{"compound": "m-HfO₂", "system": "C_O defect, 3-fold Hf-coordinated O site, mean distance 2.08 Å, total magnetic moment 0 μB for q = +2 and 1 μB for q = +1, metastable configuration for q = +2", "method": "DFT (r2SCAN)", "remark": "one charge is never the lowest (negative U); the spin is unsure; a lower electronic state was found; such energies were too low in their lab check", "vertical emission energy for recombination of a conduction band electron with the defect in charge state +2 [eV]": 1.50, "optical ionization energy (vertical) for electron detrapping from charge +1 [eV]": 3.84}